Computed values

Task: estimate the HISS result for a Ge dangling bond (backed by three O) with added O near the interface of GeO2 on Ge(001) (in the amorphous GeO2, 3.6 Å away from interface 2) (remark: one site in one model; a nearby site is lower; a lower state of another sort isn't counted; the site was built around H, so may be tight; a lower structure may be missing; the passivant also bonds to other atoms; its rebonding leaves an atom further out short of a bond; not checked against measurements).
Answer: energy of passivation with O2 molecules as the source or sink of atoms (EF midway between the Ge VBM and CBM, negative if exothermic) -2.55 eV and defect passivation reaction energy from H2O evolving H2, exothermic negative, EF at midgap of Ge 0.21 eV

Q: What does r2SCAN meta-GGA give for a Ga dangling bond with three N back-bonds plus an added O atom near the interface between Si3N4 and the polar faces of GaN (Ga-face GaN(0001)/Si3N4, interface no. 1, 0.6 Å on the GaN side) (remark: one site in one model; the site was built around H, so may be tight; a lower structure may be missing; the passivant also bonds to other atoms; not checked against measurements)?
A: The E_pass (vs. O2 molecules, EF at GaN midgap, exothermic if negative) is -3.27 eV and the passivation reaction energy (negative if exothermic) from H2O, releasing H2 (Fermi level at mid-gap of GaN) is -0.78 eV.

Task: estimate the HSE06 hybrid DFT result for a Si dangling bond (backed by three O) with added O near the interface of SiO2 on Si(110) (in the amorphous SiO2, 4.3 Å away from interface 2) (remark: one site in one model; the site was built around H, so may be tight; a lower structure may be missing; not checked against measurements).
Answer: energy of passivation with O2 molecules as the source or sink of atoms (EF midway between the Si VBM and CBM, negative if exothermic) -2.52 eV and defect passivation reaction energy from H2O evolving H2, exothermic negative, EF at midgap of Si 0.09 eV